First-principles data

Task: estimate the transition-state theory on optB88-vdW//r2SCAN+rVV10 result for the reaction [C4H9S]* + ZrCp(NMe2)3 → NMe2* + [C4H9S]Zr(C5H5)(NMe2)2 (ZrCp(NMe2)3 = (cyclopentadienyl)tris(dimethylamido)zirconium) at a full inhibitor layer of butanethiol (bound by BuSH + OH* → C4H9S* + H2O; 3.3 per nm²) on non-crystalline HfO2 with 6.7 surface OH groups per square nanometer (1.19 nm² supercell, gas pressure 10 Pa) (remark: not checked against measurements; one patch of a glass that a learned potential made; with estimated vibrations).
Answer: log10 of the desorption rate constant of the gaseous product in s⁻¹ at 250 °C 12.3

Q: What does transition-state theory on optB88-vdW//r2SCAN+rVV10 give for H2 adsorbed on a full inhibitor layer of butanoic acid (bound by nPrCOOH + OH* → C4H7O2* + H2O; 0.7 per nm²) on methylated amorphous SiO2 (a model of SiOCH), with 2.8 Si-CH3 and 1.4 OH per nm² (1.45 nm² cell, gas at 10 Pa) (remark: r2SCAN+rVV10 missed its lab check on layers' densities and losses; one patch of a glass that a learned potential made; the slab may have a lower form)?
A: The log10 of the equilibrium site occupancy (fraction of sites) by the intact molecule at 250 °C, neglecting reactions is -6.3.

Task: estimate the r2SCAN+rVV10 result for the reaction MoO2(acac)2 → C10H13MoO6* + H* (by C-H scission; MoO2(acac)2 = bis(acetylacetonato)dioxomolybdenum) at a full inhibitor layer of butanethiol (bound by BuSH → C4H9S* + ½ H2; 6.1 per nm²), less one molecule per cell, on clean (110) surface of tungsten (supercell area of 1.48 nm²) (remark: an unconfirmed saddle; the reference layer relaxed to a lower form).
Answer: TS bond length of the reacting C–H pair 1.60 Å, TS bond length of the reacting H–W pair 1.86 Å and TS bond length of the reacting C–W pair 2.51 Å

Task: estimate the transition-state theory on optB88-vdW//r2SCAN+rVV10 result for the reaction [C6H5FN]* + MoCl5 → Cl* + [C6H5FN]MoCl4 at a full inhibitor layer of FC6H4NH2 (bound by FC6H4NH2 + OH* → C6H5NF* + H2O; 3.6 per nm²) on non-crystalline Al2O3 with 7.2 surface OH groups per square nanometer (1.11 nm² supercell, gas pressure 10 Pa) (remark: not checked against measurements; from a constrained structure, not a true saddle; in the adsorbed product the ligand only bridges to the surface; one patch of a glass that a learned potential made; the constraint may raise the top; the slab has a lower form; with estimated vibrations).
Answer: log10 of the back-reaction rate constant in s⁻¹ at 400 °C 11.5